Calculated properties

At the Stillinger-Weber (force field) level, a 2D sheet of tungsten(IV) sulfide (strained +0.5% along both in-plane axes) shows a strain-induced change in total energy of 0.680 meV per atom and an average in-plane stress σ_2D (+ tensile, − compressive) of 0.764 N/m.
According to PBE+D3(BJ), AuCdP₃ in C2/m, No. 12 (-1% equibiaxial strain in (010)) (remark: doubtful: it includes the strain energy of another functional's geometry) has a strain-induced change in total energy of 2.248 meV per atom.
At the PET-OMat-S+D3(BJ) (machine-learned potential) level, GeSi5N8 in I-4 (+1.6% biaxial strain in the (001) plane, other dimensions held) shows a strain-induced change in total energy of 8.400 meV per atom and an average in-plane stress (tensile positive) of 8.271 GPa.
At the DFT (PBE) level, m-hafnium dioxide (uniaxially strained by +1.5% along [100]) shows a strain-induced change in total energy of 1.905 meV per atom and an axial stress under uniaxial loading (tensile positive) of 3.608 GPa.
According to PET-OMat-S (machine-learned potential), alpha-Ti in P63/mmc (+4.5% uniaxial strain along [11-20], other dimensions held) has a strain-induced change in total energy of 18.64 meV per atom and an axial stress under uniaxial loading (tensile positive) of 6.383 GPa.
At the Buckingham (force field) level, rutile TiO2 in P42/mnm (-1.6% uniaxial strain along [001]) shows a strain-induced change in total energy of 3.011 meV per atom and an axial stress under uniaxial loading (tensile positive) of -5.972 GPa.
According to DFT (PBE), ZnMgO₂ in P4̄m2, No. 115 (-0.5% equibiaxial strain in (001)) has a strain-induced change in total energy of 0.209 meV per atom and an average in-plane stress (tensile positive) of -0.516 GPa.
According to non-SCC DFTB (tight binding), β-trisilicon tetranitride (uniaxially strained by -0.5% along [0001]) has a strain-induced change in total energy of 0.433 meV per atom and an axial stress under uniaxial loading (tensile positive) of -2.677 GPa.
At the PET-MAD-S 1.6 (machine-learned potential) level, WNb₂HfN₄ in Pmm2, No. 25 (+1.5% equibiaxial strain in (001)) shows a strain-induced change in total energy of 7.906 meV per atom and an average in-plane stress (tensile positive) of 7.695 GPa.
According to optB88-vdW, InAuBaAs₂ in P3m1, No. 156 (uniaxially strained by +1.5% along [0001]) has a strain-induced change in total energy of 1.180 meV per atom and an axial stress under uniaxial loading (tensile positive) of 0.869 GPa.
At the PET-MAD-S 1.6 (machine-learned potential) level, Ru₅W₄Ti in P4/mmm, No. 123 (+0.8% equibiaxial strain in (001)) shows a strain-induced change in total energy of 2.529 meV per atom and an average in-plane stress (tensile positive) of 3.543 GPa.
According to SevenNet-0 (machine-learned potential), alpha-cobalt sulphate (under biaxial strain of +2.4% in the (100) plane, other dimensions fixed) has a strain-induced change in total energy of 4.203 meV per atom and an average in-plane stress (tensile positive) of 2.361 GPa.
At the DFT (r2SCAN) level, a 2D sheet of bismuth thiobromide (strained +1.5% along both in-plane axes) shows a strain-induced change in total energy of 3.348 meV per atom and an average in-plane stress σ_2D (+ tensile, − compressive) of 0.955 N/m.
At the DFT (PBE) level, Ca4ZnO5 in I4/mmm (+1.6% uniaxial strain along [001], other dimensions held) shows a strain-induced change in total energy of 1.833 meV per atom and an axial stress under uniaxial loading (tensile positive) of 2.963 GPa.
At the rigid-ion Morse (force field) level, SnGeO₄ in I4̄m2, No. 119 (uniaxially strained by +2.4% along [001]) shows a strain-induced change in total energy of 3.416 meV per atom and an axial stress under uniaxial loading (tensile positive) of 3.814 GPa.
At the DFT (PBEsol) level, CuAg in P3m1, No. 156 (under biaxial strain of -2.25% in the (112̄0) plane, other dimensions fixed) (remark: doubtful) shows a strain-induced change in total energy of 14.31 meV per atom.